Computed values

compound & space group & case & functional & remark & surface energy γ [J/m2] \\
\hline
Zr$_{4}$N$_{5}$ (101) & C2/m, #12 & - & GGA-PBEsol & - & 1.39 \\
TlGeTe$_{2}$ (011) & P2$_{1}$/c, #14 & - & r²SCAN+rVV10 & - & 0.23 \\
NbH (01$\bar{1}$5) & R$\bar{3}$m, #166 & - & r²SCAN+D4 & - & 2.12 \\
Hf2TcB2 & P4/mbm & (110) surface & r²SCAN & - & 3.43 \\
MnBeB$_{3}$ (111) & P2/m, #10 & - & r²SCAN & - & 2.58 \\
Cu$_{3}$Ta$_{7}$O$_{19}$ (10$\bar{1}$) & P$\bar{1}$, #2 & - & r²SCAN+U & perhaps lowered by a distortion & 1.31 \\
Ca$_{4}$LaBiTa$_{2}$O$_{12}$ (10$\bar{1}$4) & R3, #146 & - & r²SCAN & - & 0.96 \\
CuBe$_{2}$GaTe$_{4}$ (103) & I$\bar{4}$, #82 & - & r²SCAN+rVV10 & - & 0.65 \\
CaB$_{2}$C$_{14}$ (010) & Fmm2, #42 & - & r²SCAN & - & 0.51 \\
V$_{2}$S$_{5}$ (110) & Fdd2, #43 & - & r²SCAN & perhaps lowered by a distortion & 0.09 \\
BeSc$_{2}$S$_{4}$ (111) & Fd$\bar{3}$m, #227 & - & r²SCAN & - & 0.77 \\
CaGeN$_{2}$ (012) & P2$_{1}$2$_{1}$2$_{1}$, #19 & - & r²SCAN+U & - & 1.61 \\